Computed values

Task: estimate the r²SCAN result for PaRu3Ga2 in P-3m1.
Answer: bare conduction-electron plasma energy Ep 4.05 eV, unscreened plasma energy (minimum over polarisation directions) 3.98 eV, energy of the lowest plasmon mode 15.84 eV, solar-weighted absorptance of an optically thick sample 47 %, visible transmittance T_vis at a film thickness of 10 nm 19 % and hyperbolic bandwidth 0.00 eV

Q: What does r²SCAN give for Fe6CoRh in Cmmm?
A: The bare conduction-electron plasma energy Ep is 5.42 eV, the unscreened plasma energy (minimum over polarisation directions) is 5.18 eV, the energy of the lowest plasmon mode is 8.87 eV, the −ε′/ε″ (633 nm) is 0.00, the solar-weighted absorptance of an optically thick sample is 38 % and the visible transmittance T_vis at a film thickness of 10 nm is 21 %.